At the rVV10 level, a neutral iodine monovacancy (V_I) (site 2 of 2) in ZrS2I2 (P-1) (30-atom simulation cell) shows a total spin moment per cell of 1 μ_B and a largest local magnetic moment (spin contribution) of 0.286 μ_B.
At the mBJ level, indium on the niobium site (In_Nb) in monoclinic LaNbO4 (1 of 4 replaced) shows a total spin moment per cell of 2 μ_B and a largest local magnetic moment (spin contribution) of 0.768 μ_B.
At the r2SCAN level, cadmium on the indium site (Cd_In) in Ba2AuInO4 (P4/mmm) (1 of 4 replaced) (remark: doubtful: the moment doesn't fit the electron count, so bands are partly filled on this k-mesh) shows a total spin moment per cell of 0.778 μ_B and a largest local magnetic moment (spin contribution) of 0.074 μ_B.
At the PBEsol level, titanium on the vanadium site (Ti_V) in VPO4F (C2/c) (1 of 4 replaced) shows a total spin moment per cell of 3 μ_B and a largest local magnetic moment (spin contribution) of 0.836 μ_B.
At the r2SCAN level, zinc on the gallium site (Zn_Ga) (next to 1 In, 1 S and 2 Se) in a sheet of InGa3Se3S (1 of 12 replaced) shows a total spin moment per cell of 1 μ_B and a largest local magnetic moment (spin contribution) of 0.139 μ_B.
According to r2SCAN, gallium on the silicon site (Ga_Si) in Cu2MnSiS4 (I-42m) (1 of 5 replaced) has a total spin moment per cell of 24 μ_B and a largest local magnetic moment (spin contribution) of 4.349 μ_B.
According to PBEsol, boron on the carbon site (B_C) in CsC2O2 (C2/m) (1 of 16 replaced) has a total spin moment per cell of 1 μ_B and a largest local magnetic moment (spin contribution) of 0.101 μ_B.
At the LDA level, CuAsF5 (C2/c) shows a total spin moment per cell of 0.000 μ_B and a largest local magnetic moment (spin contribution) of 0.000 μ_B.